{"formula": "SnZnSe2", "sg": "Pmn21", "xc": "r2SCAN+rVV10", "theoretical density [g/cm^3]": 5.62, "decomposition energy ΔEd (compound minus competing phases) [meV/atom]": 26, "cohesive energy of the solid [eV per atom]": 3.27}
{"formula": "PtY2As2", "sg": "P63mc", "xc": "r²SCAN", "theoretical density [g/cm^3]": 7.82, "decomposition energy ΔEd (compound minus competing phases) [meV/atom]": 32, "cohesive energy of the solid [eV per atom]": 5.45, "electronic DOS g(EF) [per eV per atom]": 0.14}
{"formula": "Pt10Co27Cr3", "sg": "P-6m2", "xc": "r²SCAN", "theoretical density [g/cm^3]": 12.58, "decomposition energy ΔEd (compound minus competing phases) [meV/atom]": 59, "cohesive energy of the solid [eV per atom]": 4.97, "electronic DOS g(EF) [per eV per atom]": 0.51}
{"formula": "BiFeO4", "sg": "P2/c", "xc": "r2SCAN+U", "theoretical density [g/cm^3]": 7.70, "decomposition energy ΔEd (compound minus competing phases) [meV/atom]": 33}
{"formula": "GeSb4Se4", "sg": "R-3m", "xc": "r2SCAN+D4", "theoretical density [g/cm^3]": 5.71, "decomposition energy ΔEd (compound minus competing phases) [meV/atom]": 44, "electronic DOS g(EF) [per eV per atom]": 0.00}
{"formula": "PdCu3O4", "sg": "Fmmm", "xc": "r2SCAN+U", "theoretical density [g/cm^3]": 6.67, "decomposition energy ΔEd (compound minus competing phases) [meV/atom]": 8}
{"formula": "Ni4FeSiTe2", "sg": "R3m", "xc": "r²SCAN", "theoretical density [g/cm^3]": 7.00, "decomposition energy ΔEd (compound minus competing phases) [meV/atom]": 56, "cohesive energy of the solid [eV per atom]": 4.32, "electronic DOS g(EF) [per eV per atom]": 0.48}
{"formula": "Sc2MoO6", "sg": "Pbcn", "xc": "r²SCAN", "theoretical density [g/cm^3]": 4.47, "decomposition energy ΔEd (compound minus competing phases) [meV/atom]": 19, "cohesive energy of the solid [eV per atom]": 6.50}
{"formula": "AlMnSi", "sg": "P4/nmm", "xc": "r²SCAN", "theoretical density [g/cm^3]": 5.11, "decomposition energy ΔEd (compound minus competing phases) [meV/atom]": -51, "cohesive energy of the solid [eV per atom]": 4.15}
{"formula": "GeSi3O8", "sg": "Cc", "xc": "r²SCAN", "theoretical density [g/cm^3]": 3.33, "cohesive energy of the solid [eV per atom]": 6.07}
{"formula": "Bi10PdCoLa13Te3", "sg": "R3", "xc": "r²SCAN", "theoretical density [g/cm^3]": 7.64, "decomposition energy ΔEd (compound minus competing phases) [meV/atom]": 65, "cohesive energy of the solid [eV per atom]": 4.51, "electronic DOS g(EF) [per eV per atom]": 0.35}
{"formula": "WRu2O7", "sg": "P21", "xc": "r2SCAN+rVV10", "theoretical density [g/cm^3]": 7.58, "cohesive energy of the solid [eV per atom]": 5.80}